| Crystal | Space group | System | Theory | Remark | Energy relative to the FM-initialized state [meV per Mn atom] |
|---|---|---|---|---|---|
| MnF3 | Pm-3m | no spin | r2SCAN | doubtful: it includes the strain energy of another functional's geometry | 3630 |
| Mn4HgO5 | I4/m, #87 | nonmagnetic calculation | AM05 | doubtful: it includes the strain energy of another functional's geometry | 1413 |
| Y2MnS4 | Cmc21, #36 | nonmagnetic calculation | TM | doubtful: it includes the strain energy of another functional's geometry | 1257 |
| Sr3MnN3 | P63/m, #176 | nonmagnetic calculation | r2SCAN | doubtful | 353.4 |
| Mn2Ga2S5 | P-3m1 | no spin | LAK | doubtful: it includes the strain energy of another functional's geometry | 2907 |
| MnAg6Pt2 | Immm, #71 | alternating spin-up and spin-down (110) planes | r2SCAN | doubtful: it includes the strain energy of another functional's geometry | 51.72 |
| MnAg3Se4 | I-42m | no spin | LDA | doubtful: it includes the strain energy of another functional's geometry | 273.7 |
| Ba2MnNbO6 | Fm-3m, #225 | alternating spin-up and spin-down (001) planes | AM05+SOC | doubtful: it includes the strain energy of another functional's geometry | -6.36 |